DFT results

transition-state theory with Eckart tunneling on PBE0-D3(BJ)//ωB97X-D3(BJ) gives the gas-phase ligand exchange SiCl(CH3)3 + Zn(C2H5)2 → Si(CH2CH3)(CH3)3 + Zn(C2H5)Cl (remark: not checked against measurements) a log10 of the rate constant in cm³ molecule⁻¹ s⁻¹ (100 °C, high-pressure limit) of -33.8, a log10 of the rate constant in cm³ molecule⁻¹ s⁻¹ (200 °C, high-pressure limit) of -30.1, a log10 of the rate constant in cm³ molecule⁻¹ s⁻¹ (300 °C, high-pressure limit) of -27.6 and a log10 of the rate constant in cm³ molecule⁻¹ s⁻¹ (400 °C, high-pressure limit) of -25.8.
transition-state theory on ωB97M-V//r2SCAN+rVV10 gives bis(dimethylamino)dimethylsilane adsorbed on hydroxylated m-ZrO₂(-111) surface (4.5 bridging OH/nm²) (1.33 nm² of surface per supercell) (remark: not checked against measurements; includes a rearrangement of the surface) a Arrhenius activation energy of molecular desorption (250 °C) of 1.59 eV, a log10 of the rate constant of molecular desorption in s⁻¹ (150 °C) of 2.0, a log10 of the rate constant of molecular desorption in s⁻¹ (250 °C) of 5.7, a log10 of the rate constant of molecular desorption in s⁻¹ (350 °C) of 8.1 and a log10 of the rate constant of molecular desorption in s⁻¹ (450 °C) of 9.9.
HSE06 on r2SCAN geometries predicts that an O atom (bonded to 2 In and 2 Zn; 2.94 Å from the defect) at an O vacancy (charge 0; the missing O was bonded to 2 Ga and 1 Zn; nearest metals Ga at 1.5 Å, Ga at 1.6 Å, Zn at 2.1 Å, Zn at 3.4 Å and Ga at 3.5 Å) in amorphous In-Ga-Zn oxide (In:Ga:Zn = 1:2:1) (remark: such values missed their lab check; a learned potential made the glass) has a quadrupole coupling C_Q of ¹⁷O of 2.13 MHz.
DFT-LDA gives wurtzite GaN co-doped with Mg (8.33% of cation sites) and Hf (8.33% of cation sites) (zero external stress, random alloy modelled by one Ga₄₀Mg₄Hf₄N₄₈ SQS, no domain walls) (remark: the same calculation in r2SCAN+rVV10 missed its lab check) a piezoelectric constant d33 of 5.7 pm/V, a piezoelectric constant d31 of -2.5 pm/V, a piezoelectric constant d15 of -3.7 pm/V and a piezoelectric constant d33,f of a clamped film (along c) of 3.99 pm/V.
r2SCAN+rVV10 gives the etch step *Hf + *OH + HCl(g) + H2O(g) → *Hf-Cl + H2O(g) + H2O(g) (HCl turning OH into H2O, with H2O as the proton's relay) on hydroxylated monoclinic HfO₂(001) surface bearing 7.6 bridging OH/nm² (periodic surface cell, 1.06 nm² in area) (remark: not checked against measurements; no saddle was found) an activation barrier (from the start of the path) of 0.00 eV.
ωB97M-V//ωB97X-D3(BJ) predicts that the gas-phase dissociative electron attachment e⁻ + CrMe2 → CrMe⁻ + CH3 (remark: not checked against measurements) has a thermochemical threshold energy at 0 K of 1.54 eV.
rev-vdW-DF2//r2SCAN+rVV10 gives the etch step (*O)2SiF2 + Cl2(g) → (*O)SiClF2 + *OCl (Cl2 breaking the Si-O back bond; once the site has reacted with 1 HF) on OH-terminated amorphous SiO₂ (4.1 OH nm⁻²) (Si site with initial bond lengths Si-F 1.57, 1.58 Å and Si-O 1.61, 1.61 Å, breaking the 1.61 Å bond, 1.45 nm² cell) (remark: not checked against measurements; one patch of a glass that a learned potential made; one site of one small amorphous model; the surface is metastable, as it has a lower form) an adsorption energy before reaction (negative if bound) of -0.34 eV, a reaction energy (from the separated reactants to the product) of 0.91 eV and a reaction energy (from the separated reactants to the product, at the best site found) of 0.71 eV.
r2SCAN with half a core hole gives an O atom (neighbours Ga at 1.83 Å (which has 5 O), Zn at 1.95 Å (4 O), In at 2.06 Å (6 O)) in amorphous mixed oxide of indium, gallium and zinc in the atomic proportions 1:1:4 (quenched structure 3, no defects, broadening of 1 eV, energy axis shifted so the ZnO peak matches experiment) (remark: such values missed their lab check; a learned potential made the glass) an onset of the O K-edge absorption (where the cross-section reaches 0.25 Mb) of 532.09 eV, a centroid of the O K-edge absorption (over 528 to 548 eV) of 539.24 eV, a peak energy of the O K-edge absorption (1st of 3 peaks) of 534.1 eV, a peak energy of the O K-edge absorption (2nd of 3 peaks) of 540.6 eV and a peak energy of the O K-edge absorption (3rd of 3 peaks) of 545.1 eV.
r²SCAN predicts that an O atom (bonded to 1 In and 3 Zn; 2.99 Å from the defect) at an O vacancy (charge +2; the missing O was bonded to 1 Ga and 3 Zn; nearest metals Ga at 2.1 Å, Zn at 2.2 Å, Zn at 2.3 Å, Zn at 2.7 Å and Zn at 3.2 Å) in amorphous mixed oxide of indium, gallium and zinc in the atomic proportions 2:1:2 (remark: such values missed their lab check; a learned potential made the glass; includes a lasting rearrangement of the glass) has a quadrupole coupling C_Q of ¹⁷O of -1.21 MHz and a field-gradient asymmetry η of 0.67.
GGA-PBEsol gives potassium hopping between interstitial positions in alpha-aluminum(III) oxide (R-3c, #167) (path: the lowest for long-range travel within one plane, charge +1) (remark: not checked against measurements) a migration barrier of 2.46 eV.
HSE predicts that a carbon vacancy paired with nitrogen replacing carbon in 4H-carborundum (4H polytype, charge 0, spin 1/2, on the hexagonal site of C and the quasi-cubic site of C, about Cs symmetry, nucleus: C with 4 Si at 1.87 to 1.89 Å, 1.88 Å from the atom with the most spin, mean of 2 alike) has a principal ¹³C hyperfine value (smallest in size) of 4.62 MHz, a principal ¹³C hyperfine value (middle in size) of 5.00 MHz, a principal ¹³C hyperfine value (largest in size) of 10.9 MHz and a core-polarization part of the isotropic ¹³C hyperfine coupling of -1.62 MHz.
RPBE//r2SCAN+rVV10 predicts that the reaction H(surface) + HCl(g) → Cl(surface) + H2(g) on Si0.5Ge0.5(100)-(2×1), with one H on each dimer atom, after replacing 6.5 H per nm² by Cl (1.23 nm² cell) (remark: r2SCAN+rVV10 missed its lab check on metals; one random arrangement of the alloy) has a mean reaction energy (from zero up to this coverage) of -0.50 eV and a mean reaction energy (from 4.9 per nm² up to this coverage) of -0.32 eV.
rev-vdW-DF2 gives SiCH₃ on the Ni/Si-terminated (111) surface of NiSi a net Bader charge on the adsorbate of 0.16 e, a work function change on adsorption (one adsorbate per 1.16 nm²) of -0.26 eV and a highest harmonic wavenumber of the adsorbate of 3032 cm-1.
HSE06 ΔSCF on r2SCAN geometries predicts that a Ga atom (with a share of the trapped electrons; neighbours O at 1.85, 1.88 and 1.90 Å; nearest metal In at 2.62 Å; 1.63 Å from the defect) at an O vacancy (charge 0; the missing O was bonded to 1 In, 1 Ga and 1 Zn; nearest metals In at 1.6 Å, Ga at 1.6 Å, Zn at 2.7 Å, Zn at 3.1 Å and Ga at 3.4 Å) in InGaZnO₄ (amorphous) (remark: not checked against measurements; a learned potential made the glass) has a core-level Ga 2p binding-energy shift (relative to its element's mean in the defect-free film) of -0.73 eV.
rev-vdW-DF2 gives Ni(tmeda) adsorbed on Ni-terminated δ-Ni2Si(100) (axes b < a < c) (tmeda: tetramethylethylenediamine) a net Bader charge on the adsorbate of 0.17 e, a work function change on adsorption (one adsorbate per 1.05 nm²) of -1.71 eV and a highest harmonic wavenumber of the adsorbate of 3051 cm-1.
rev-vdW-DF2 with spin-orbit coupling gives monolayer GaS on a polar monolayer of α-In2Se3 (2×2 on √3×√3 cells, rotated by 30°, the polar layer strained to fit, as the polar layer's dipole switches from away from GaS to toward it) (remark: not checked against measurements) a change in the conduction band offset (GaS's edge minus the polar layer's) of -1.014 eV and a change in the mean electrostatic potential at GaS's atoms relative to the polar layer's of 1.017 V.
transition-state theory with Eckart tunneling on r2SCAN-D4//ωB97X-D3(BJ) gives the reaction MoO₂Br₂(g) + SiH₂Cl₂(g) → MoO₂(SiHCl₂)Br(g) + HBr(g) (remark: not checked against measurements) a log10 of the rate constant in cm³ molecule⁻¹ s⁻¹ (100 °C, high-pressure limit) of -36.8, a log10 of the rate constant in cm³ molecule⁻¹ s⁻¹ (200 °C, high-pressure limit) of -32.1, a log10 of the rate constant in cm³ molecule⁻¹ s⁻¹ (300 °C, high-pressure limit) of -29.0 and a log10 of the rate constant in cm³ molecule⁻¹ s⁻¹ (400 °C, high-pressure limit) of -26.8.
PBEsol ΔSCF on r2SCAN geometries gives F on N's site next to Mg on Ga's site in wurtzite GaN (P63mc) (charge +1, atom: Mg with 3 N at 1.99 to 2.01 Å and 1 F at 2.05 Å, part of the defect) (remark: such values missed their lab check, which had only other elements; the frozen core may make Mg's shifts 10 to 20% too large) a core-level Mg 2p binding-energy shift (relative to Mg on Ga's site at charge -1) of 1.54 eV.
HISS predicts that fluorine interstitial (F_i) in amorphous In-Zn oxide with In:Zn = 1:5 (site where it relaxes to a fluoride ion in the -1 charge state, F coordinated to Zn (1.94 Å) and In (2.31 Å), Fermi level at the CBM, relative to ½F₂) (remark: a learned potential made the glass; not checked against measurements; one site in one model) has a formation energy (charge -1) of -4.12 eV.
RPBE gives Si substituting for Ru at the metastable form of the coincidence interface of RuAl(110) with O-terminated α-quartz SiO2(0001) (solute coverage 1 atom per 1.26 nm², 10:6 coincidence cell, 0° rotation, SiO₂ strained 1.1% and -1%) (remark: not checked against measurements; an idealized interface, with no sites tried inside the SiO2; the partner has distorted; the clean interface may be only metastable; the host has moments that may be an artifact; the interface was relaxed in a higher electronic state) a segregation energy from a substitutional site in bulk RuAl (negative if bound) (most stable site) of -3.05 eV.
DFT-LDA gives Mg-doped wurtzite BeO with Mg on 16.7% of cation sites (zero external stress, random alloy modelled by one Be₄₀Mg₈O₄₈ SQS, no domain walls) (remark: not checked against measurements) an elastic constant C11 of 370 GPa, an elastic constant C12 of 138 GPa, an elastic constant C13 of 119 GPa, an elastic constant C33 of 362 GPa and an elastic constant C44 of 115 GPa.
HSE gives extra O atom at an interstitial site near the amorphous SiO₂/amorphous InGaZnO₄ interface (on the a-SiO₂ side, 1.6 Å from interface 2, bonds: 2 O at charge +2, 2 Si at charge -2) (remark: one site in one model; the defect moves or rebonds away from this site; not converged with the cell's size; this method missed its lab check; includes rebonding) a mass-weighted displacement ΔQ between the charge states (0/-2) of 22.2 amu^½ Å.
B2GP-PLYP-D3(BJ)//ωB97X-D3(BJ) gives gaseous SnMe3(CH2Ph) (name: (benzyl)trimethyltin) (remark: not checked against measurements) a vertical ionization energy of 8.03 eV and an adiabatic ionization energy of 7.52 eV.
LAK on r2SCAN geometries gives a Zn atom (bonded to 4 O and 1 H; to 4 O without the defect; 1.77 Å from the defect) at interstitial H (charge -1; as H on metal; nearest metals Zn at 1.7 Å, Zn at 1.7 Å, Zn at 1.8 Å, Zn at 2.8 Å and In at 3.2 Å) in amorphous indium-zinc oxide (1:2 In:Zn) (remark: such values missed their lab check; a learned potential made the glass; it may ionize in a larger cell; usually not the lowest form at this charge) a quadrupole coupling C_Q of ⁶⁷Zn of -18.9 MHz.
rev-vdW-DF2 predicts that the MoO₂Br/Mo(321) adsorption system (remark: this method missed its lab check; some starts fell apart, so it may be short-lived) has an adsorption energy (negative if bound) of -6.86 eV and a formation energy (against Mo(s), HBr(g), H2O(g) and H2(g)) of -5.14 eV.
optB88-vdW//rev-vdW-DF2 predicts that the reaction CH2NH2* → CH2* + NH2* on Si-terminated tetragonal MoSi2(112) (remark: not checked against measurements) has a reaction energy (each species adsorbed separately) of -0.81 eV.
DD-PBE0 gives hydrogen interstitial (H_i) in amorphous In-Ga oxide with In:Ga = 3:1 (remark: a learned potential made the glass; not checked against measurements; some of its traps are shallow in r2SCAN, and may ionise in a larger cell) a standard deviation over sites of the transition level (+1/-1) of 0.22 eV, a standard deviation over sites of the transition level (+1/-1, after any downhill hop at each charge) of 0.19 eV and a standard deviation over sites of the transition level (+1/-1, counting only the hydride at -1) of 0.20 eV.
r²SCAN predicts that a native aluminum interstitial in scandium trialuminide (Pm-3m, #221) (lowest-energy non-dumbbell interstitial found, in an open site) has a relaxation volume (108-site supercell) of 25.9 Å³.
r2SCAN+rVV10 + transition-state theory with a kT/h prefactor gives a Ge dangling bond back-bonded to three Ge atoms near the GeO₂/Ge(001) interface (0.9 Å into the Ge from interface 1, total charge 0, reaction: Ge-H + H′2 → Ge-H′ + HH′) (remark: one path at one site in one model; not checked against measurements) a log10 of the zero-point-corrected forward rate per second (at 125 °C) of -22.4, a log10 of the zero-point-corrected forward rate per second (at 400 °C) of -7.8, a log10 of the zero-point-corrected reverse rate per second (at 125 °C) of -23.1 and a log10 of the zero-point-corrected reverse rate per second (at 400 °C) of -8.2.
RPBE predicts that Ni at the Ru(0001)/TiN(111) coincidence interface with Ti-terminated TiN (solute coverage 1 atom per 1.01 nm², 16:13 coincidence cell, 13.9° rotation, TiN strained 0.3% and 0.3%) (remark: the same calculation in r2SCAN missed its lab check; an idealized interface, with no sites tried inside the TiN; the conductor would break within itself first) has a Rice-Wang change in the work of separation per solute atom (negative if embrittling) (solute on the Ru fracture surface) of 0.11 eV.
a collision-limit estimate on r2SCAN-D4//PBE0-D3(BJ) predicts that the gas-phase reaction TaF4(NH2) → TaF4 + NH2 (remark: not checked against measurements) has a log10 of an upper bound on the high-pressure rate constant in s⁻¹ (200 °C) of -25.3, a log10 of an upper bound on the high-pressure rate constant in s⁻¹ (300 °C) of -17.7 and a log10 of an upper bound on the high-pressure rate constant in s⁻¹ (400 °C) of -12.3.
rev-vdW-DF2//r2SCAN+rVV10 predicts that the reaction Ru(tmm)(CO)3 → Ru(tmm)(CO)2* + CO* (Ru(tmm)(CO)3 = tricarbonyl(trimethylenemethane)ruthenium) at a full inhibitor layer of butanethiol (bound by BuSH → C4H9S* + ½ H2; 6.1 per nm²) on bare cobalt(0001) (1.47 nm² of surface per supercell) (remark: not checked against measurements; other bonds change too; the inhibitors move aside, over an unknown barrier; the top may be a constrained point on the way into the layer) has a transition-state energy (relative to the separated reactants) of 6.74 eV and a shift of the transition-state energy by the inhibitor (inhibited less uninhibited surface, each at its best site) of 9.15 eV.